According to r2SCAN+rVV10, Pb2LaTaO6 (lead lanthanum tantalum oxide) (Pmm2, #25) (remark: doubtful: it includes the strain energy of another functional's geometry) has a ΔHf of -2.5 eV per atom.
According to SevenNet-l3i5 (machine-learned potential), Cu3N (copper nitride) (P6322, #182) has a ΔHf of 0.4 eV per atom. In the lab, Cu3N (D0_9, Pm-3m) shows a formation enthalpy of 74.4 kJ/mol (298.15 K).
At the DFT-PBEsol level, orthorhombic PbCsBr3 shows a ΔHf of -1.4 eV per atom.
At the DFT (LDA) level, SnSi2O6 (C2, #5) (remark: doubtful: it includes the strain energy of another functional's geometry) shows a ΔHf of -2.6 eV per atom.
At the DFT-PBEsol level, SrPbTi2O6 (I-42m) shows a ΔHf of -2.8 eV per atom.
At the MACE-MPA-0 (machine-learned potential) level, P5Cl2 (R-3m, #166) (remark: doubtful: it includes the strain energy of another functional's geometry) shows a ΔHf of 0.1 eV per atom.
According to DFT-PBE, WSi3O8 (C2, #5) (remark: doubtful: a missing or small moment may come from starting with too little spin, or none) has a ΔHf of -2.3 eV per atom.
At the DFT-PBE level, CsRbF2 (P4/mmm) shows a ΔHf of -2.6 eV per atom.
At the PBE+U level, NaNi3F7 (Imma) shows a ΔHf of -2.4 eV per atom.
At the PW91 level, the W-Ta-Fe compound WTaFe2 (Fm-3m, #225) (remark: doubtful: it includes the strain energy of another functional's geometry) shows a ΔHf of 0.0 eV per atom.
According to DFT-PBE, Fe5CoSi5 (C2/m) has a ΔHf of -0.4 eV per atom.
According to PBE+rVV10L, ordered GaSe0.75S0.25 (P3m1, #156) (remark: doubtful: it includes the strain energy of another functional's geometry) has a ΔHf of -0.6 eV per atom.
At the optB88-vdW level, HfZrO4 (P21/c) (remark: doubtful: it includes the strain energy of another functional's geometry) shows a ΔHf of -3.8 eV per atom.
According to DFT (LDA), LiAgO (lithium silver oxide) (I4/mmm, #139) (I4/mmm starting geometry) (remark: doubtful: it includes the strain energy of another functional's geometry) has a ΔHf of -1.2 eV per atom.
At the DFT (LDA) level, HfTaO4 (hafnium tantalum oxide) (P21/c, #14) (remark: doubtful: it includes the strain energy of another functional's geometry) shows a ΔHf of -3.4 eV per atom.
At the PET-MAD-S 1.6 (machine-learned potential) level, CuGaTe2 (copper gallium telluride) (P4/mmm, #123) shows a ΔHf of -0.1 eV per atom. Experimentally, CuGaTe2 (I-42d) has a formation enthalpy of -168.2 kJ/mol.
According to DFT-PBEsol, ordered Hf0.25Zr0.75Se2 (P-43m, #215) has a ΔHf of -1.1 eV per atom.
At the revTPSS level, PtSnS2Se2 (C2/m, #12) (remark: doubtful: it includes the strain energy of another functional's geometry) shows a ΔHf of -0.4 eV per atom.
According to DFT (r2SCAN), rock-salt CoO (Fm-3m) (remark: not the ground state) has a ΔHf of -1.0 eV per atom. In the lab, it shows a formation enthalpy of -237.9 kJ/mol, or -1.233 eV/atom.
At the DFT (LDA) level, ordered GaSe0.5S0.5 (P-3m1, #164) shows a ΔHf of -0.7 eV per atom.
At the SCAN level, InGaAsSb (Pm) (remark: doubtful: it includes the strain energy of another functional's geometry) shows a ΔHf of -0.2 eV per atom.
At the PET-MAD-S 1.6 (machine-learned potential) level, the Li-Bi compound Li3Bi (P63/mmc, #194) shows a ΔHf of -0.5 eV per atom. Experimentally, Li3Bi (BiF3 type (D0_3), Fm-3m) has a formation enthalpy of -224 kJ/mol (298 K).
At the DFT-PBE level, PbSi4C4Sn (P3m1, #156) shows a ΔHf of 0.3 eV per atom.
At the DFT-PBE level, PbHgS2 (lead mercury sulfide) (I4/mcm, #140) shows a ΔHf of -0.2 eV per atom.